| Formula | Space group | System | Theory | Remark | Result |
|---|---|---|---|---|---|
| OH-terminated amorphous Ta2O5 (4.7 OH nm⁻²) | - | reaction O-H* + Ru(acac)2(CO)2 → O-Ru(acac)(CO)2* + Hacac (Ru(acac)2(CO)2 = bis(acetylacetonato)dicarbonylruthenium), 1.27 nm² supercell | r2SCAN+rVV10 | not checked against measurements; one patch of a glass that a learned potential made; the slab has a lower form | reaction energy (from the separated reactants to the adsorbed products) -0.65 eV; reaction energy (from the separated reactants to the separated products) -0.45 eV; desorption energy of the gaseous product 0.20 eV |
| the reaction Al(EtCp)(CH3)* → Al(CH3)* + (EtCp)* on Al/Co-terminated CoAl(110) | - | - | harmonic transition-state theory on r2SCAN+rVV10//rev-vdW-DF2 | the same calculation in rev-vdW-DF2 missed its lab check on barriers; the slab's lower magnetic state isn't used | log10 of the forward rate constant in s⁻¹ (200 °C) 6.1; log10 of the forward rate constant in s⁻¹ (300 °C) 7.3; log10 of the forward rate constant in s⁻¹ (400 °C) 8.2; log10 of the backward rate constant in s⁻¹ (300 °C, per site at unit coverages) 7.2 |
| the aqueous cleavage of the Si-N bond of Si(OPO(OH)2)(OH)2-NHSiH3 (a cluster model of nitride in phosphoric acid) by water (helped by H3PO4) | - | 3 further explicit waters, etchant at 1 mol/L, associative path | ωB97M-V/SMD//B3LYP-D4 | this method missed its lab check; the change with temperature is unreliable; ωB97M-V's Si-N barriers are far below those from measured etch rates | Gibbs energy barrier at 80 °C (largest rise from the reactants or any minimum reached first) 29.9 kJ/mol; log10 of the Eyring rate per bond in s⁻¹ (80 °C, 1 mol/L of etchant) 8.4; Gibbs energy barrier at 160 °C (largest rise from the reactants or any minimum reached first) 49.0 kJ/mol; log10 of the Eyring rate per bond in s⁻¹ (160 °C, 1 mol/L of etchant) 7.0 |
| a free-standing (001) film of 6 cation layers cut from polar orthorhombic (Pca21) ZrO2 | - | polar axis c, with 1 × (O²⁻ added on the positive face and O²⁻ taken off on the negative face) per 27 Å² cell, faces named by its polarization as cut | PBEsol on r2SCAN+rVV10 geometries | not checked against measurements | energy of the crystal that it was cut from relative to the bulk monoclinic (P21/c) phase 52.3 meV per cation |
| OH-terminated amorphous SiO2 (4.1 OH nm⁻²) | - | reaction [C2H3O2]* + Hf(MeCp)2Me(OMe) → Me* + [C2H3O2]Hf(MeCp)2(OMe) (Hf(MeCp)2Me(OMe) = methoxo(methyl)bis(methylcyclopentadienyl)hafnium) at a full inhibitor layer of acetic acid (bound by AcOH + OH* → C2H3O2* + H2O; 3.4 per nm²), A = 1.45 nm², P = 10 Pa | transition-state theory on rev-vdW-DF2//r2SCAN+rVV10 | not checked against measurements; an unconfirmed saddle; one patch of a glass that a learned potential made; the separated products may be too high; the slab has a lower form; with estimated vibrations | log10 of the net rate per site in s⁻¹, ignoring competing reactions (150 °C) -17.5; log10 of the net rate per site in s⁻¹, ignoring competing reactions (250 °C) -14.8; log10 of the net rate per site in s⁻¹, ignoring competing reactions (350 °C) -12.9 |
| aqueous cleavage of the Si-O bond of SiH-O at a corner of the cage Si4O6, whose other corners bear H (a cluster model of hydrogen silsesquioxane) by acid hydrolysis with H3O⁺ | - | associative attack at 1 molar etchant, with 3 more water molecules included explicitly | LC-ωPBE-D3(BJ)/SMD//B3LYP-D4 | this method missed its lab check; probably too high, as the hydronium must stay beside the bond | Gibbs energy of the reactant complex relative to the separated reactants (25 °C) 37.1 kJ/mol; Gibbs energy of the first transition state relative to the separated reactants (Si-O forms, 25 °C) 65.4 kJ/mol; Gibbs energy of the intermediate relative to the separated reactants (adduct, 25 °C) 57.5 kJ/mol; Gibbs energy of the second transition state relative to the separated reactants (Si-O breaks and 2 H transfers, 25 °C) 60.0 kJ/mol; Gibbs energy of the product complex relative to the separated reactants (25 °C) -21.1 kJ/mol |
| single K atom on freestanding 1T-PtS2 monolayer with one S vacancy in the top S layer | - | - | rev-vdW-DF2 on r2SCAN+rVV10 geometries | not checked against measurements | barrier to pass through the sheet from where it lands (from above) 4.95 eV; barrier to pass through the sheet from where it lands (from below) 4.74 eV |
| a-BN (sp²) | - | one HF molecule, in the limiting constriction of one cell, whose centre lies 1.84 Å from the nearest atom of the undistorted network, shortest contact 1.88 Å for H···N | rev-vdW-DF2 on r2SCAN+rVV10 geometries | not checked against measurements; the glass is a bond-switching model; for the intact gas, which may also react with the glass; the gas reacts beyond the saddle | barrier to permeation (highest point of the easiest path through the glass, relative to the free gas) 2.34 eV; barrier to diffusion (highest point of the easiest path through the glass, relative to the lowest site) 2.86 eV |
| monoclinic gallium oxide | - | V_Ga-mediated Be_Ga diffusion, path: the lowest for long-range travel along one line, charge -4 | GGA-PBEsol | the pair may not be bound; a rival form or path lies close; not checked against measurements | migration volume (positive if pressure raises the barrier) 1.4 Å³; slope of the migration barrier with tensile biaxial strain in the (001) plane 61 meV/%; slope of the migration barrier with tensile strain under uniaxial stress along [100] 54 meV/% |
| one In adatom on free-standing monolayer h-BN with a four-atom hole (one N and its three neighbours) whose 6 rim atoms each carry one H | - | - | r2SCAN+rVV10 | this method missed its lab check | binding energy (at its deepest site, against the free atom, positive if bound) 0.48 eV; energy relative to the free atom (at the transition state for passing through) 1.15 eV; energy relative to bulk In (at its deepest site) 2.17 eV; energy relative to bulk In (at the transition state for passing through) 3.80 eV; energy relative to an adatom on the pristine sheet (at its deepest site) -0.16 eV; energy relative to an adatom on the pristine sheet (at the transition state for passing through) 1.47 eV |
| CHCHCHCH(C)O* on Mo(111) | - | - | optB88-vdW//rev-vdW-DF2 | the same calculation in rev-vdW-DF2 missed its lab check | formation energy (against CH4(g), H2O(g) and H2(g)) 3.52 eV |
| iodine incorporated at one Si lattice site 4.4 Å beneath the Si-terminated (112) surface of WSi2 (tetragonal) | - | - | r2SCAN+rVV10 on rescaled rev-vdW-DF2 geometries | the same calculation in rev-vdW-DF2 missed its lab check on pure metals | substitution energy (I taken from gaseous HI minus ½ H2, Si returned to solid Si) 4.57 eV |
| reaction MoO2Br2(g) + 5 SiH2I2(g) → MoSi2(s) + SiBr2(g) + 2 SiO(g) + 5 H2(g) + 5 I2(g) | - | - | r2SCAN+rVV10//rev-vdW-DF2 | this method missed its lab check, putting depositions too far uphill | electronic reaction energy 9.69 eV; reaction free energy with each gas at 1 bar (200 °C) 5.55 eV; reaction free energy with each gas at 1 bar (300 °C) 4.76 eV; reaction free energy with each gas at 1 bar (400 °C) 3.97 eV |
| β-Si3N4(0001) surface with 6.0 OH and 6.0 NH groups per nm² | - | C atom (in C8H25HfN4; bonded to 3 H and N; C-N 1.44 Å; one of 6 alike) of reacted Hf(NMe2)4 (turned into C8H25HfN4 (with H from the slab, on O)), 0.67 nm⁻² coverage | PBEsol ΔSCF on r2SCAN+rVV10 geometries | its lab check passed, but had no case like this; the surface is metastable, as it has a lower form; other products may be lower | core-level C 1s binding energy (from the vacuum level of the adsorbate-free surface, calibrated to one measured line) 290.65 eV |
| O adatom on freestanding monolayer 2H-WS2 under 2% biaxial tensile strain | - | - | HSE06 hybrid DFT | such sites, shapes and spins missed their lab check | net spin moment (charge 0) 0.0 μB; distance from the O atom to its nearest neighbour, S (charge 0) 1.47 Å; height of the O atom above the sheet's outer atomic plane (charge 0) 1.36 Å; Bader charge of the O atom (charge 0) -1.27 e |
| reaction SiCl3F* → SiCl2F* + Cl* on Ru/Si-terminated CsCl-type RuSi(110) | - | - | RPBE//rev-vdW-DF2 | not checked against measurements | reaction energy (each species adsorbed separately) -0.53 eV |
| rock salt magnesium oxide | - | defect pair of magnesium-site boron and the hydrogen interstitial, Cs geometry, charge q = +2 | r2SCAN meta-GGA | - | bond length H-O (at the defect) 0.975 Å; distance H···O (to the nearest acceptor that the defect's H faces) 2.305 Å; mean distance from B to 3 O neighbours (for the defect's B) 1.401 Å; net spin moment 0 μB |
| clean α-Al2O3(0001) | - | C atom (bonded to 2 C and F; one of 2 alike) of intact adsorbed hexafluorobutadiene, 0.73 nm⁻² coverage | r2SCAN+rVV10 | - | shortest bond length C-C 1.34 Å; longest bond length C-C 1.51 Å; bond length C-F 1.44 Å; height above the adsorbate-free surface's top heavy atom 2.1 Å |
| the aqueous cleavage of the Si-N bond of Si(NH2)3-N(CH3)SiH3 (a cluster model of SiCN) by F⁻ | - | 3 further explicit waters, etchant at 1 mol/L, associative path | ωB97M-V/SMD//B3LYP-D4 | this method missed its lab check; ωB97M-V's Si-N barriers are far below those from measured etch rates | Gibbs energy barrier at 25 °C (largest rise from the reactants or any minimum reached first) 78.7 kJ/mol; log10 of the Eyring rate per bond in s⁻¹ (25 °C, 1 mol/L of etchant) -1.0; log10 of the second-order Eyring rate constant per bond in L mol⁻¹ s⁻¹ (25 °C, dilute limit) -1.0 |
| CH3C(CH2)NCHCNC on Ni-terminated delta-Ni2Si(100) (axes b < a < c) | - | - | r2SCAN+rVV10//rev-vdW-DF2 | the same calculation in rev-vdW-DF2 missed its lab check | formation energy (against CH4(g), NH3(g) and H2(g)) 8.81 eV |
| Al(CH3CH(CH2)CH3)2F/Al3Ti(110) (Al-terminated) | - | - | optB88-vdW//rev-vdW-DF2 | the same calculation in rev-vdW-DF2 missed its lab check; some starts fell apart, so it may be short-lived | adsorption energy (negative if bound) -1.64 eV; formation energy (against Al(s), CH4(g), HF(g) and H2(g)) 1.90 eV |
| monoclinic Bi9 I2 | P21/m | geometry optimized at the r²SCAN level, axis convention b < a < c | PBEsol + Boltzmann transport with a constant relaxation time | the same calculation in r2SCAN missed its lab check on Hall coefficients for a constant mean free path; without dispersion, so weakly bound layers or chains may lie too far apart; the mean Hall coefficient's sign depends on the scattering that is assumed; so anisotropic that a polycrystal's value can lie far from the mean | ordinary weak-field Hall coefficient at 295 K (negative if electron-like) (averaged over directions) -9.95 ×10⁻¹⁰ m³/C |
| lanthanum–gallium co-doped tetragonal ZrO2 (P42/nmc), on 3.12% and 3.12% of cation sites respectively, with 1.56% of O sites vacant as compensation | - | no applied stress, one SQS realization with cell contents Zr30LaGaO63 | HSE06 hybrid DFT | not checked against measurements; the tetragonal cell is distorted, and is tetragonal only on average | shortest edge of the pseudocubic cell 5.093 Å; middle edge of the pseudocubic cell 5.101 Å; longest edge of the pseudocubic cell 5.212 Å |
| polar orthorhombic (Pca21) ZrO2 with Se on 6.25% of the anion sites | - | σ = 0, Zr32O60Se4 simulation cell, monodomain, direction 1 = longest axis, direction 3 = +P defined from the fluorite structure | r2SCAN meta-GGA | not checked against measurements | elastic constant C11 337 GPa; elastic constant C22 347 GPa; elastic constant C33 279 GPa; elastic constant C23 105 GPa; elastic constant C13 94 GPa; elastic constant C12 130 GPa |
| gaseous SiCl3(NEt2)⁻ | - | doublet, anion of: trichloro(diethylamino)silane | ωB97X-D3(BJ) | - | shortest Si-Cl distance (center to ligand) 2.140 Å; longest Si-Cl distance (center to ligand) 2.297 Å; Si-N distance 1.737 Å; smallest Cl-Si-Cl angle 95 degrees; largest Cl-Si-Cl angle 155 degrees; smallest Cl-Si-N angle 99 degrees |
| low-density amorphous structure of InGaZnO4 at 5.24 grams per cubic centimetre | - | O atom (bonded to 3 Zn; 3.00 Å from the defect) at an O vacancy holding one H (charge -1; as H on metal; the missing O was bonded to 1 In and 2 Zn; nearest metals In at 1.7 Å, Zn at 1.8 Å, Zn at 1.9 Å, Zn at 2.5 Å and Zn at 3.2 Å) | r2SCAN meta-GGA | such values missed their lab check; a learned potential made the glass; metals trap two of the electrons, and in HSE06 such forms are almost never as stable as charge +1 | quadrupole coupling C_Q of ¹⁷O 3.98 MHz; field-gradient asymmetry η 0.31 |
| gas-phase ion-pair formation e⁻ + MoCpMe → MoCp⁺ + CH3⁻ + e⁻ | - | - | r2SCAN-D4//ωB97X-D3(BJ) | not checked against measurements | thermochemical threshold energy at 0 K 8.88 eV |
| electron-induced loss of a singly charged hydrogen cation from gas-phase RhHCl2 leaving neutral RhCl2 and 2 free electrons | - | - | B2GP-PLYP-D3(BJ)//ωB97X-D3(BJ) | not checked against measurements; a ground state's spin is unsure | thermochemical threshold energy at 0 K 15.90 eV |
| isolated neutral P–Sb diatomic system | - | lowest-lying state found, central collision (b = 0), energy in the centre-of-mass frame | scalar-relativistic LDA | not checked against measurements; the basis may hold a barely bound electron too tightly | distance of closest approach (at 3000 eV) 0.3804 Å |
| pseudomorphic Mo on Ir(100) | - | - | GGA-PBEsol | the same calculation in r2SCAN+rVV10 missed its lab check on wetting | energy per atom to add monolayer 1 from the unstrained bulk metal (negative if it wets) -0.04 eV; energy per atom to add monolayer 2 from the unstrained bulk metal 0.05 eV; energy per atom to add monolayer 3 from the unstrained bulk metal 0.45 eV; change in surface energy from the first monolayer, against the bulk metal -0.09 J/m²; binding energy per atom of the first monolayer against free atoms (positive if bound) 7.16 eV; energy per atom to bury the first monolayer under the substrate's top layer -0.82 eV |
| gas-phase reaction TaF4(NMe2) → TaF4 + NMe2 | - | - | ωB97M(2)//PBE0-D3(BJ) | not checked against measurements | bond dissociation enthalpy at 298 K 368.3 kJ/mol |
| amorphous indium zinc oxide with an atomic In:Zn ratio of 2:1 | - | O atom (bonded to 4 In at 2.14 to 2.33 Å), sample 2, generated by quenching, no defect introduced | LAK on r2SCAN geometries | such values missed their lab check; a learned potential made the glass | quadrupole coupling C_Q of ¹⁷O 1.07 MHz |